DFT results

ordered Sc0.375Ga0.125Al0.5N (Cm, No. 8), Ti replacing Sc (site 1 of 3), 1 in 6 | SCAN+rVV10 | net spin moment of the cell 0.999 μB | largest spin moment on one atom 0.765 μB
Mg6RhPt (C2/m, No. 12), neutral Mg-on-Rh antisite, 32-atom cell | HSE06 hybrid DFT | density of states within about 0.4 eV of the Fermi level 0.276 states/eV per atom
CaAuZn3, thin (100)-oriented layer, about 8 Å thick, with Ag for the outermost Au | HSE06 hybrid DFT | theoretical band gap 0.00 eV
ScIn2CrO6 (R3, No. 146) | r2SCAN meta-GGA | lattice constant a 5.330 Å | lattice constant c 14.17 Å
InGa4AlSb6 (Cm, No. 8), neutral vacancy on the Ga sublattice (site 2 of 2), 36-atom cell, from the pure elements | HSE06 hybrid DFT (remark: doubtful: it includes the strain energy of another functional's geometry) | defect formation energy 2.82 eV
NbSn2S6, Sb replacing Sn in a sheet, 1 in 8 | r2SCAN+D3(BJ) | density of states within about 0.4 eV of the Fermi level 0.194 states/eV per atom
MgHgZnS3 (P3m1, No. 156), In replacing Hg (site 2 of 2), 1 in 8 | DFT (PBEsol) (remark: doubtful: the moment doesn't fit the electron count, so bands are partly filled on this k-mesh) | net spin moment of the cell 0.714 μB | largest spin moment on one atom 0.043 μB
Ti2PtNiCu2Al2 (P-4m2, No. 115), vanadium replacing Ti, 1 in 8 | r2SCAN meta-GGA | density of states within about 0.4 eV of the Fermi level 0.412 states/eV per atom
Pt7Ag6(10-11) (R-3m, No. 166), 9.0 Å film | HSE06 hybrid DFT | theoretical band gap 0.00 eV
RuCo2Al3 (P4/mmm, No. 123) | vdW-DF-cx | density of states within about 0.4 eV of the Fermi level 0.522 states/eV per atom
NaZnSb (P4/nmm, No. 129), neutral vacancy on the Na sublattice, under -1.5% of biaxial strain in the (001) plane, 24-atom cell | DFT-LDA | density of states within about 0.4 eV of the Fermi level 0.177 states/eV per atom
ceria (CeO2), (1 1 1) facet, 12.5 Å film | r2SCAN-L | electron affinity 4.35 eV; vs measured: CeO2 (Fm-3m): electron affinity 4 eV (from conduction band minimum versus vacuum)
ZnTa2O6(1 0 0) (Imm2, No. 44), 5.6 Å film | HSE06 hybrid DFT | theoretical band gap 5.41 eV; vs measured: bulk ZnTa2O6 (Pbcn): band gap 4.36 eV
ordered Zr0.5Ti0.5Si2(1 0 0) (Pmma, No. 51), 3.6 Å film | HSE06 hybrid DFT | theoretical band gap 0.00 eV
Hf2Sb(0 0 1) (I4/mmm, No. 139), 4.7 Å film | r2SCAN+rVV10 | work function 3.61 eV
Ir2RhPt12 (I4/m, No. 87) | r2SCAN meta-GGA | density of states within about 0.4 eV of the Fermi level 1.423 states/eV per atom | energy of mixing from RhPt4 and IrPt4 in the I4/m structure -1.495 meV/atom
NaZnAsO4(1 0 0) (I-4, No. 82), 5.1 Å film | HSE06 hybrid DFT | theoretical smallest direct gap 5.004 eV
HfPtPd2(0 0 1) (Cmcm, No. 63), 4.6 Å film | HSE06 hybrid DFT | work function 4.93 eV
La3Au3AsP2H3 (R3, No. 146) | HSE06 hybrid DFT | theoretical band gap 0.65 eV
SnSi6C(0 1 0) (Cm, No. 8), 7.3 Å film | rev-vdW-DF2 (remark: doubtful: it includes the strain energy of another functional's geometry) | surface energy 1.15 J/m2
La8As3PS4 (R-3m, No. 166), Te replacing S (site 2 of 2), 1 in 8 | HSE06 hybrid DFT | density of states within about 0.4 eV of the Fermi level 0.319 states/eV per atom
CaYCu2Ge2 (P-3m1, No. 164) | DFT (PBEsol) | volume 19.0 Å³/atom
BaLaCuSe3 (Pnma), Sr substituting for La, 1 in 8 | PET-MAD-S 1.6+D3(BJ) (machine-learned potential) | substitution energy 1.03 eV
In5GaP6 (Cm, No. 8), neutral vacancy on the In sublattice (site 3 of 5), 36-atom cell, from the pure elements | MACE-MPA-0 (machine-learned potential) | defect formation energy 2.57 eV